Formula	Symmetry	Theory	Remark	Result
Ba₂CuTcO₆	Fm3̄m, #225	DFT-r2SCAN	the magnetic order is undecided	maximum local magnetic moment 0.37 μ_B; volume magnetization μ0M 0.00 T; magnitude of the spin polarization at the Fermi level 100 %; ferromagnetic stabilization energy relative to the lowest competing magnetic order -2 meV per magnetic atom
MnV₂Br₆	Pnn2, #34	r2SCAN+rVV10	the magnetic order is undecided	maximum local magnetic moment 4.48 μ_B; volume magnetization μ0M 0.00 T; ferromagnetic stabilization energy relative to the lowest competing magnetic order -97.8 meV per magnetic atom
Li₃NiF₅	R3m, #160	r2SCAN+U	-	maximum local magnetic moment 1.76 μ_B; volume magnetization μ0M 0.00 T; ferromagnetic stabilization energy relative to the lowest competing magnetic order -1 meV per magnetic atom
Fe₅Ti₃O₁₂	P1, #1	r2SCAN+U	-	maximum local magnetic moment 3.89 μ_B; volume magnetization μ0M 0.00 T; ferromagnetic stabilization energy relative to the lowest competing magnetic order -72 meV per magnetic atom
Cs3Co2(ClO4)Cl6	Amm2	r2SCAN+U+rVV10	-	maximum local magnetic moment 2.66 μ_B; volume magnetization μ0M 0.00 T; ferromagnetic stabilization energy relative to the lowest competing magnetic order -4 meV per magnetic atom
GaCrWO6	P321	r2SCAN+U	-	maximum local magnetic moment 2.44 μ_B; volume magnetization μ0M 0.00 T; ferromagnetic stabilization energy relative to the lowest competing magnetic order -3 meV per magnetic atom
Ba₂NiIrO₆	R3̄m, #166	DFT-r2SCAN	-	maximum local magnetic moment 1.59 μ_B; volume magnetization μ0M 0.17 T; ferromagnetic stabilization energy relative to the lowest competing magnetic order -7 meV per magnetic atom
Rb₂CuFeS₄	Fddd, #70	DFT-r2SCAN	-	maximum local magnetic moment 2.76 μ_B; volume magnetization μ0M 0.17 T; magnitude of the spin polarization at the Fermi level 100 %; ferromagnetic stabilization energy relative to the lowest competing magnetic order 30 meV per magnetic atom
Ti6In2N	P-3m1	DFT-r2SCAN	-	maximum local magnetic moment 0.41 μ_B; volume magnetization μ0M 0.00 T; magnitude of the spin polarization at the Fermi level 0.0 %; ferromagnetic stabilization energy relative to the lowest competing magnetic order -10.2 meV per magnetic atom
Rb2IrCl6	Fm-3m	r2SCAN+rVV10	-	maximum local magnetic moment 0.52 μ_B; volume magnetization μ0M 0.05 T; magnitude of the spin polarization at the Fermi level 100 %; ferromagnetic stabilization energy relative to the lowest competing magnetic order 29 meV per magnetic atom
MnSnO₄	I4₁md, #109	DFT-r2SCAN	-	maximum local magnetic moment 2.49 μ_B; volume magnetization μ0M 0.00 T; ferromagnetic stabilization energy relative to the lowest competing magnetic order -16 meV per magnetic atom
LaAg₃Fe₄O₁₂	Im3̄, #204	DFT-r2SCAN	-	maximum local magnetic moment 3.76 μ_B; volume magnetization μ0M 0.00 T; ferromagnetic stabilization energy relative to the lowest competing magnetic order -52.4 meV per magnetic atom
AcFeO₃	Pnma, #62	PBE+U	-	maximum local magnetic moment 3.82 μ_B; volume magnetization μ0M 0.00 T; ferromagnetic stabilization energy relative to the lowest competing magnetic order -295 meV per magnetic atom
ScCr3S6	R3	DFT-r2SCAN	-	maximum local magnetic moment 2.81 μ_B; volume magnetization μ0M 0.58 T; ferromagnetic stabilization energy relative to the lowest competing magnetic order 16 meV per magnetic atom
Na₂CrO₂	P2₁/m, #11	DFT-r2SCAN	-	maximum local magnetic moment 2.61 μ_B; volume magnetization μ0M 0.07 T; magnitude of the spin polarization at the Fermi level 52 %; ferromagnetic stabilization energy relative to the lowest competing magnetic order -33 meV per magnetic atom
ScNbIn₂	P4/mmm, #123	DFT-r2SCAN	-	maximum local magnetic moment 0.51 μ_B; volume magnetization μ0M 0.09 T; magnitude of the spin polarization at the Fermi level 29 %; ferromagnetic stabilization energy relative to the lowest competing magnetic order 0.4 meV per magnetic atom
Rb₂VNF₅	I4/mmm, #139	r2SCAN+U	-	maximum local magnetic moment 1.25 μ_B
Mn₂CrRuO₆	R3, #146	r2SCAN+U	-	maximum local magnetic moment 4.04 μ_B; volume magnetization μ0M 1.11 T; ferromagnetic stabilization energy relative to the lowest competing magnetic order 13 meV per magnetic atom
Fe₂CoRh	Fm3̄m, #225	DFT-PBE	-	maximum local magnetic moment 3.01 μ_B; volume magnetization μ0M 2.00 T; magnitude of the spin polarization at the Fermi level 71 %; ferromagnetic stabilization energy relative to the lowest competing magnetic order 101 meV per magnetic atom
Eu₂MoO₄S₂	I4̄2m, #121	DFT-r2SCAN	-	maximum local magnetic moment 6.30 μ_B; volume magnetization μ0M 0.00 T; magnitude of the spin polarization at the Fermi level 0.0 %; ferromagnetic stabilization energy relative to the lowest competing magnetic order -8 meV per magnetic atom
Cu7Rh2O8	C2/m	DFT-r2SCAN	-	maximum local magnetic moment 0.59 μ_B; volume magnetization μ0M 0.00 T; magnitude of the spin polarization at the Fermi level 0.0 %; ferromagnetic stabilization energy relative to the lowest competing magnetic order -11 meV per magnetic atom
FeCoPt₂	I4̄m2, #119	r2SCAN+rVV10	-	maximum local magnetic moment 3.27 μ_B; volume magnetization μ0M 1.26 T; magnitude of the spin polarization at the Fermi level 50 %; ferromagnetic stabilization energy relative to the lowest competing magnetic order 95 meV per magnetic atom
Ca2Fe3O7	C2/m	r2SCAN+U	-	maximum local magnetic moment 3.84 μ_B; volume magnetization μ0M 0.00 T; magnitude of the spin polarization at the Fermi level 0.0 %; ferromagnetic stabilization energy relative to the lowest competing magnetic order -27 meV per magnetic atom
K₃GdF₆	P2₁/c, #14	r2SCAN+rVV10	the magnetic order is undecided	maximum local magnetic moment 6.83 μ_B; volume magnetization μ0M 0.44 T; ferromagnetic stabilization energy relative to the lowest competing magnetic order 0.0 meV per magnetic atom